With rev-vdW-DF2, we obtain for an ordered monolayer of the carboxylic acid C5H10O2 (R-COOH → RCOO* + H*, R = butyl, H* on a surface anion) on bare tetragonal SrTiO3(001), SrO-ended (remark: this kind of calculation missed its lab check) a grafting density σ with the lower energy per molecule (tested at 3.3 and 4.95) of 3.30 molecules/nm². With rev-vdW-DF2, we obtain for an ordered monolayer of the carboxylic acid C12H24O3 (R-COOH → RCOO* + H*, R = 11-hydroxyundecyl, H* on a surface anion) on pristine m-HfO2(001) (remark: this kind of calculation missed its lab check; at one density or more, includes a rearrangement of the surface) a grafting density σ with the lower energy per molecule (tested at 2.53 and 3.79) of 2.53 molecules/nm². Calculations on an ordered monolayer of the carboxylic acid C7H5F9O2 (R-COOH → RCOO* + H*, R = 1H,1H,2H,2H-perfluorohexyl, H* on a surface anion) on unmodified AlN (10-10) surface with optB88-vdW on rev-vdW-DF2 geometries (remark: this kind of calculation missed its lab check) yield a most stable coverage by energy per molecule (among 2.16, 2.59 and 3.24) of 2.16 molecules/nm². Calculations on an ordered monolayer of the alkene C13H27N (Si-H* + R-CH=CH2 → Si-CH2CH2R*, R = 11-aminoundecyl) on H-terminated Si(111) (one H per surface Si atom) with rev-vdW-DF2 (remark: this kind of calculation missed its lab check) yield a most stable coverage by energy per molecule (among 3.13, 3.91 and 5.21) of 3.91 molecules/nm². Calculations on an ordered monolayer of the phosphonic acid C12H27O3P (R-PO(OH)2 → RPO3H* + ½ H2, R = dodecyl) on bare Pt(111) with optB88-vdW on rev-vdW-DF2 geometries (remark: this kind of calculation missed its lab check; at one density or more, includes a rearrangement of the surface) yield a most stable coverage by energy per molecule (among 3.75, 4.28 and 5) of 3.75 molecules/nm².